r2SCAN with HSE06 band edges predicts that the HfIr3/Ge(001) interface (remark: this method failed its lab check) has an electron barrier of 0.51 eV and a hole barrier of 0.15 eV. r2SCAN with HSE06 band edges predicts that the ScNiSi/CdZnTe2(001) interface (remark: this method failed its lab check) has an electron barrier of 0.90 eV and a hole barrier of 0.57 eV. Experimentally, TiN on HfO2 (monoclinic) has a Schottky barrier for electrons of 2 eV (film, XPS and XAS). r2SCAN+rVV10 with HSE06 band edges gives a film of TiN(001) on tetragonal zirconia-structured HfO2(001) an electron barrier of 1.19 eV. r2SCAN+rVV10 with HSE06 band edges gives P42/mnm IrO2(100) on a Pbcn AlTaO4(010) substrate (remark: this method failed a lab check: a barrier's change between two metals on one substrate) an electron barrier of 2.61 eV and a hole barrier of 2.38 eV. r2SCAN+rVV10 with HSE06 band edges predicts that P63/mmc Zr(0001) on a R-3c FeBO3(0001) substrate (remark: this method failed a lab check: a barrier's change between two metals on one substrate) has an electron barrier of 0.98 eV and a hole barrier of 2.75 eV. Experimentally, Ag on In2O3 has a Schottky barrier for electrons of 0.22 eV (single crystal, melt-grown, cleaved in ultrahigh vacuum). r2SCAN+rVV10 with HSE06 band edges predicts that a film of Ag(111) on bixbyite-structured In2O3(110) has an electron barrier of 0.19 eV. r2SCAN+rVV10 with HSE06 band edges gives Pt(001) on Sr-ended SrHfO3(101) (orthorhombic perovskite structure) an electron barrier of 2.95 eV. r2SCAN+rVV10 with HSE06 band edges predicts that 1L-GeSe in contact with Co(10-10) (remark: the sheet didn't stay whole; this method failed a lab check: a barrier's change between two contacts, against spectra) has an electron barrier of 1.041 eV and a hole barrier of 0.83 eV. r2SCAN+rVV10 with HSE06 band edges predicts that 1L-ZrSe2 in contact with HfN(100) (remark: this method failed a lab check: a barrier's change between two contacts, against spectra) has an electron barrier of 0.189 eV and a hole barrier of 0.853 eV. r2SCAN with HSE06 band edges gives the Sr/InAlP2(110) interface (remark: this method failed a lab check: a barrier's change between two contacts on one III–V crystal; this method failed a lab check: a barrier's change between two nitrides or other such compounds on Si or Ge) an electron barrier of 1.16 eV and a hole barrier of 1.08 eV. r2SCAN+rVV10 with HSE06 band edges gives Fm-3m Ag(111) on a R-3c CaCO3(10-11) substrate (remark: this method failed a lab check: a barrier's change between two metals on one substrate) an electron barrier of 3.60 eV and a hole barrier of 3.53 eV. r2SCAN with HSE06 band edges predicts that the VPd2/6H-SiC(0001) interface (remark: this method failed its lab check) has an electron barrier of 1.12 eV and a hole barrier of 1.79 eV. r2SCAN+rVV10 with HSE06 band edges predicts that R-3m PdCoO2(0001) on a R-3m AgInO2(01-12) substrate (remark: this method failed a lab check: a barrier's change between two metals on one substrate) has an electron barrier of 0.09 eV and a hole barrier of 1.52 eV. r²SCAN gives interfacial Zr_Ni in NiSi2(110)/Si(110) (1.59×10¹⁴ cm⁻²) (remark: another sort of site lies lower; an idealized interface; this method failed its lab check) an electron barrier of 0.16 eV and a hole barrier of 0.62 eV. r2SCAN with HSE06 band edges gives the Au3Zn/Si(110) interface (remark: this method failed its lab check) an electron barrier of 0.68 eV and a hole barrier of 0.44 eV. r2SCAN with HSE06 band edges predicts that Bi on AlN(0001) (remark: this method failed its lab check) has an electron barrier of 2.13 eV and a hole barrier of 3.48 eV.